amorphous In-Ga oxide (In:Ga = 1:1), O atom (bonded to 1 In and 2 Ga at 1.88 to 2.17 Å), defect-free, quenched sample 1 | r²SCAN (remark: such values missed their lab check; a learned potential made the glass) | ¹⁷O quadrupolar coupling constant C_Q: 4.38 MHz | electric-field-gradient (EFG) asymmetry η: 0.53
amorphous In$_2$O$_3$ (a-In$_2$O$_3$), O atom (bonded to 3 In; to 4 In without the defect; 3.98 Å from the defect) at an O vacancy (charge +2; the missing O was bonded to 3 In; nearest metals In at 2.1 Å, In at 2.5 Å, In at 3.3 Å, In at 3.4 Å and In at 3.5 Å) | r²SCAN (remark: such values missed their lab check; a learned potential made the glass; includes a lasting rearrangement of the glass; the sign means little, as η is near 1) | ¹⁷O quadrupolar coupling constant C_Q: 2.73 MHz | electric-field-gradient (EFG) asymmetry η: 0.96
cubic rocksalt (B1) Al$_{0.83}$Sc$_{0.17}$N with 4.17% indium substitution on the cation sublattice, no applied stress, one SQS realization with cell contents Al$_{38}$Sc$_8$In$_2$N$_{48}$ | r²SCAN (remark: the same calculation in r2SCAN+rVV10 missed its lab check) | relative energy (wurtzite phase = 0): 297.4 meV per formula unit
amorphous indium zinc oxide with an atomic In:Zn ratio of 1:2, metal atom (of those within 4 Å) whose 1s level changes most at interstitial H (charge +1) | LAK ΔSCF on r2SCAN geometries (remark: not checked against measurements; a learned potential made the glass) | 1-sigma scatter of the In 3d core-electron binding energy shift (ΔCEBE) across 4 sites where the atom concerned is indium: 0.23 eV
Ti3/Ti(0001), lowest-energy isomer identified, without surface reaction | PBEsol (remark: the same calculation in r2SCAN+rVV10 missed its lab check; the program warned about an electronic state; the slab's magnetism may be an artefact) | energy gain per atom on clustering of isolated adatoms (positive if clustering is favourable): 0.40 eV | energy per atom relative to the bulk metal: 0.33 eV | E$_b$ = (E$_{slab}$ + n E$_{atom}$ − E$_{cluster}$/slab)/n: 5.49 eV
InGaZnO$_4$ (amorphous, low density, 5.24 g/cm³), In atom (bonded to 6 O at 2.08 to 2.26 Å), pristine structure from quench run 6 | LAK on r2SCAN geometries (remark: such values missed their lab check, which had only other elements; a learned potential made the glass) | ¹¹⁵In nuclear quadrupole coupling constant (C_Q): -204 MHz
amorphous oxide with a metal composition of In:Ga:Zn = 5:1:6, Zn atom (with a share of the trapped electrons; neighbours O at 1.96, 1.98 and 2.01 Å; nearest metal Zn at 2.39 Å; 6.14 Å from the defect) at interstitial H (charge -1; as a hydroxyl; nearest metals Zn at 2.3 Å, Zn at 2.4 Å, Zn at 2.8 Å, Zn at 2.8 Å and In at 2.8 Å) | HSE06 on r2SCAN geometries (remark: such values missed their lab check; a learned potential made the glass; it may ionize in a larger cell; metals trap two of the electrons, and in HSE06 such forms are almost never as stable as charge +1; includes a lasting rearrangement of the glass) | ⁶⁷Zn C_Q: 11.5 MHz | electric-field-gradient (EFG) asymmetry η: 0.54
SiHCl$_2$* ⟶ SiHCl* + Cl* at the Si-terminated (011) facet of PtSi (lattice constants b < a < c) | RPBE//rev-vdW-DF2 (remark: no saddle was found on the path) | activation energy along the proposed path, from the adsorbed reactant: 0.57 eV
gas-phase reaction ZrCl3(NHEt) → ZrCl3 + NHEt | a collision-limit estimate on PBE0-D3(BJ) (remark: not checked against measurements) | upper limit of log10 k∞ (k∞ in s⁻¹) at 200 °C: -23.9 | upper limit of log10 k∞ (k∞ in s⁻¹) at 300 °C: -16.5 | upper limit of log10 k∞ (k∞ in s⁻¹) at 400 °C: -11.2
CH$_2$CHCH adsorbed on the Rh (211) facet | optB88-vdW//rev-vdW-DF2 (remark: the same calculation in rev-vdW-DF2 missed its lab check) | E$_{form}$ using CH$_4$ gas and H$_2$ gas as references: 2.13 eV
an O vacancy in amorphous In-Ga-Zn oxide (In:Ga:Zn = 4:2:3), 168-atom sample no. 5 | DD-PBE0 + transition-state theory with r2SCAN prefactors (remark: a learned potential made the glass; not checked against measurements) | common logarithm of the defect's effective diffusion coefficient in cm² s⁻¹, 100 °C, E$_F$ = E$_C$, trapping at charge 0 included: -24.2 | common logarithm of the defect's effective diffusion coefficient in cm² s⁻¹, 200 °C, E$_F$ = E$_C$, trapping at charge 0 included: -19.1 | common logarithm of the defect's effective diffusion coefficient in cm² s⁻¹, 300 °C, E$_F$ = E$_C$, trapping at charge 0 included: -15.8 | common logarithm of the defect's effective diffusion coefficient in cm² s⁻¹, 400 °C, E$_F$ = E$_C$, trapping at charge 0 included: -13.5
bond-breaking step that turns adsorbed Ti(NH)I$_3$ into adsorbed TiNI$_3$ plus hydrogen adatom on N/Ti-terminated TiN(100) | rev-vdW-DF2 (remark: this method puts whole depositions too far uphill) | ΔE$_{rxn}$ (species adsorbed separately): 1.00 eV
monoclinic HfO$_2$ in P2$_1$/c, pair made of a N-for-O substitution and a C-for-O substitution, charge +2, spin 1/2, on the O site with 3 Hf at a mean 2.08 Å and the O site with 3 Hf at a mean 2.08 Å, about C1 symmetry, nucleus: C with 1 N at 1.24 Å and 2 Hf at 2.27 to 2.38 Å, part of the defect and with the most spin | HSE06 | ¹³C isotropic hyperfine parameter a$_{iso}$: 19.2 MHz | dipolar part of the ¹³C hyperfine interaction, (A∥ − A$_{iso}$)/2: 40.5 MHz | spin density integrated over the atom's Voronoi cell: 0.415 electrons | N$_s$↑ − N$_s$↓ in the atom's PAW sphere: 0.009 electrons | local p-channel spin population (PAW-sphere projection): 0.200 electrons
antiphase boundary on (1 1 0) with displacement vector 1/2[1 -1 0] in L12 Al3Lu | LAK + Landauer transport (remark: the same calculation in r2SCAN missed its lab check on pure metals' clean boundaries) | specific resistance: 1.43 fΩ m² | mean electron reflection probability: 44.7 % | Landauer conductance per unit cross-sectional area: 0.3134 ×10¹⁵ S/m²
amorphous In-Ga-Zn oxide (In:Ga:Zn = 2:1:1), O atom (bonded to 1 In and 2 Ga; 3.11 Å from the defect) at an O vacancy (charge 0; the missing O was bonded to 1 In, 1 Ga and 1 Zn; nearest metals Ga at 1.5 Å, In at 1.7 Å, Zn at 2.0 Å, Ga at 3.1 Å and Zn at 3.5 Å) | LAK on r2SCAN geometries (remark: such values missed their lab check; a learned potential made the glass) | ¹⁷O quadrupolar coupling constant C_Q: 3.79 MHz
gas-phase dissociative electron attachment e⁻ + CF3C≡CH → CF3 + C2H⁻, parent molecule: 3,3,3-trifluoropropyne | r2SCAN-D4//ωB97X-D3(BJ) (remark: not checked against measurements) | reaction threshold energy from thermochemistry at 0 K: 2.23 eV
Al adatom on CuAl(110) (C2/m phase, Al-terminated), most stable ideal bulk termination, β = 125° cell setting | r2SCAN + transition-state theory with r2SCAN vibrations (remark: this method missed its lab check on pure metals' adatoms; this ideal face wouldn't be stable in equilibrium; the path runs obliquely to this direction) | log10 of the defect diffusivity perpendicular to [1$\bar{1}$0] in cm²/s at 300 °C: -6.5
Cu$_2$O(100) with 5.6 bridging OH/nm² (model of native copper oxide), reaction Hf(NMe2)4 → Hf(NMe2)3* + NMe2* (Hf(NMe2)4 = tetrakis(dimethylamido)hafnium) at a full inhibitor layer of 3-hexyne (bound by hexyne + H* → C6H11*; 2.8 per nm²), surface cell area 1.43 nm², p = 10 Pa | transition-state theory on optB88-vdW//r2SCAN+rVV10 (remark: not checked against measurements; a higher saddle may lie on the way; a product has no bond to the surface, and might desorb; a surface atom is drawn up, over an unknown barrier; an unconfirmed saddle; the product can fall back, so it assumes a further step that takes 1 s; with estimated vibrations) | base-10 logarithm of the per-site net rate in s⁻¹ at 150 °C, assuming no competing reactions: -26.3 | base-10 logarithm of the per-site net rate in s⁻¹ at 250 °C, assuming no competing reactions: -23.5 | base-10 logarithm of the per-site net rate in s⁻¹ at 350 °C, assuming no competing reactions: -22.6
NiSi$_2$ in Fm$\bar{3}$m, free-standing 0.81 nm diameter [110] nanowire, 15 atoms per unit cell, composition Ni$_5$Si$_{10}$ | PBEsol on rescaled r2SCAN geometries (remark: not checked against measurements; run without spin, though it may be magnetic) | per-atom excess energy E$_{exc}$ vs. bulk (0 K): 0.698 eV/atom | energy relative to bulk, normalised to the nominal surface area (T = 0 K): 1.73 J m⁻²
gaseous InH3(NH3), name: amminetrihydridoindium | ωB97X-D3(BJ) | center-to-ligand In-H separation: 1.733 Å | distance between In and N: 2.385 Å | angle subtended at In by two H atoms: 119 deg | angle H-In-N: 96 deg
addition MoO$_2$I$_2$(g) + NH$_3$(g) → Mo(NH$_2$O)(OH)I$_2$(g) | r2SCAN-D4//ωB97X-D3(BJ) (remark: not checked against measurements) | enthalpy change of the reaction at 298 K: 212.7 kJ mol⁻¹
RhAl in Pm-3m, free-standing 0.45 nm thick (100) film, 3 atomic layers, both faces Al-terminated, 300 K, current along [011] | RPBE on rescaled r2SCAN geometries (remark: not checked against measurements; the relaxation wasn't fully converged; functionals differ widely on its moments) | Sharvin conductance per width G$_{Sh}$/W at a Fermi-level offset of -0.2 eV: 4.81 G₀/nm | Sharvin conductance per width G$_{Sh}$/W at a Fermi-level offset of -0.1 eV: 5.63 G₀/nm | Sharvin conductance per width G$_{Sh}$/W at a Fermi-level offset of +0.1 eV: 6.63 G₀/nm | Sharvin conductance per width G$_{Sh}$/W at a Fermi-level offset of +0.2 eV: 7.34 G₀/nm
bare (10$\bar{1}$0) face of beta-Si$_3$N$_4$, surface N atom (bonded to 2 Si, and to Al of the adsorbate; level with the adsorbate-free surface's top heavy atom; one of 2 alike) beside reacted AlMe2Cl (split into CH3Al (on N), CH3 (on Si) and Cl (on Si)), at a coverage of 0.76/nm² | HSE06 ΔSCF on r2SCAN+rVV10 geometries (remark: its lab check passed, but had no case like this; other products may be lower) | E$_B$(N 1s) (adsorbate-free surface E$_{vac}$ = 0, calibrated to one experimental line): 402.62 eV | XPS chemical shift of N 1s from the substrate component: -0.97 eV
wurtzite GaN in P63mc, Sn on Ga's site next to a vacancy of N, charge +2, atom: N with 3 Ga at 1.96 to 1.97 Å and 1 Sn at 2.10 Å, 2.1 Å from the defect | HSE06 ΔSCF on r2SCAN geometries (remark: such values missed their lab check) | change in nitrogen 1s binding energy from its perfect-crystal value: 0.83 eV